Computed values

AlGa3GeSb2Te [No. 8] by r2SCAN+D3(BJ) → energy of mixing from Ga4GeSb2Te and Al4GeSb2Te in the I-42m structure 1.732 meV/atom